Within DFT-HSE06, TaPd2 [Immm] (+3.6% biaxial strain in the (001) plane, other dimensions held) (remark: doubtful: the average over energy may be far from the value at the Fermi level itself, and can even change the other way) is found to have a density of states within about 0.2 eV of the Fermi level of 0.477 states/eV per atom.
Within PET-OMat-S (machine-learned potential), V5Si [Cmmm, orthorhombic] is found to have a formation energy of -0.26 eV/atom.
Co8N [Fm-3m, cubic] was studied in DFT-PBEsol, where its lowest optical phonon at the zone centre (negative if imaginary) equals 119.1 cm⁻¹.
Within DFT-HSE06, ordered InP0.75As0.25 [P3m1, trigonal] (+0.8% [0001] uniaxial strain) (remark: without LO-TO splitting) is found to have a highest zone-center phonon frequency of 334 cm-1.
Within DFT-r2SCAN, ErRh2PtB [P4/mmm] is found to have a net magnetic moment of 0.59 μB/atom.
GaAl5P6 [P-4m2, tetragonal] was studied in PET-OMat-S (machine-learned potential), where its volume equals 20.9 Å³/atom.
Within DFT-HSE06, RaAg2Cl6 [Immm, orthorhombic] (remark: doubtful: it relaxed to a cell whose proportions differ from the given one's by over 8%) is found to have a theoretical band gap of 0.00 eV.
Within DFT-PBEsol, MgCdTe2 [R3m] (remark: without LO-TO splitting) is found to have a highest zone-center phonon frequency of 251 cm-1.